crystal; case; method; remark; Bader charge of Cu (ground state) [e]; Bader charge of Cu (with the core hole, counting its charge) [e]; range of the initial-state Cu 2p3/2 shifts over the like atoms (highest less lowest) [eV]
adsorbate-free Cu(111); "surface Cu atom (bonded to 9 Cu, and to Cl of the adsorbate; level with the adsorbate-free surface's top heavy atom; one of 6 alike) beside reacted SOCl2 (split into OS (on Cu) and 2 × Cl (on Cu)), coverage 1.14 per nm²"; r2SCAN on r2SCAN+rVV10 geometries; other products may be lower; 0.17; 0.68; 0.12